Q: What does evGW0@PBEsol give for MgCdZnSe3 (#160)?
A: The calculated minimum direct band gap is 2.200 eV.

Q: What does EV93 give for K2CaCl4 (#12) (-1% biaxial strain in the (010) plane)?
A: The calculated minimum direct band gap is 5.848 eV.

Q: What does HSE06 give for ordered Cd0.5Zn0.5S (#160)?
A: The calculated minimum direct band gap is 2.384 eV.

Task: estimate the HISS result for RbLiSnCl6 (#149) (at 3 GPa).
Answer: calculated minimum direct band gap 5.155 eV

Q: What does N12-SX give for Sr3SnO4 (#38)?
A: The calculated minimum direct band gap is 3.057 eV.

Q: What does evGW0@PBEsol give for TeS2 (C2) (+3.6% biaxial strain in the (100) plane, other dimensions held)?
A: The calculated minimum direct band gap is 1.843 eV.

Task: estimate the HSE06 result for calcium carbodiimide (CaCN2) (#194).
Answer: calculated minimum direct band gap 4.812 eV

Q: What does PBEsol give for InGa4AlP6 (#156)?
A: The calculated minimum direct band gap is 1.212 eV.

Task: estimate the DD-r2SCANH result for MgSiPSb (#24) (on the lattice of MgSiPAs).
Answer: calculated minimum direct band gap 1.180 eV

Task: estimate the r2SCAN+D4 result for NaZn2AlO4 (#121).
Answer: calculated minimum direct band gap 2.866 eV

Task: estimate the HSE06 result for Be2GePbP4 (I-4).
Answer: calculated minimum direct band gap 1.314 eV

Task: estimate the PBEsol result for epsilon-bismuth sesquioxide (+3% biaxial strain in the (100) plane).
Answer: calculated minimum direct band gap 2.390 eV
In experiments on unstrained Bi2O3 (β, tetragonal, P-421c), the band gap is 2.58 eV.

Q: What does GW (G0W0 from r2SCAN) give for ordered Mg0.75Zn0.25O (#221) (-1.5% uniaxial strain along [111])?
A: The calculated minimum direct band gap is 5.998 eV.

Q: What does HISS give for BeHgGeS4 (#82)?
A: The calculated minimum direct band gap is 3.248 eV, the G_H is 30.48 GPa, the Young's modulus E in the Hill approximation is 77.10 GPa, the elastic stiffness constant C11 is 82.82 GPa, the elastic stiffness constant C12 is 37.48 GPa and the elastic stiffness constant C13 is 43.47 GPa.

Q: What does HSE06 give for sodium metagallate (NaGaO2) (#166) (+3% biaxial strain in the (0001) plane, other dimensions held)?
A: The calculated minimum direct band gap is 4.704 eV, the strain energy per atom is 21.77 meV atom⁻¹ and the direction-averaged in-plane stress σ_ip (positive for tension) is 10.65 GPa.

Task: estimate the GW (G0W0 from r2SCAN) result for LiZnSO4F (#15).
Answer: calculated minimum direct band gap 7.899 eV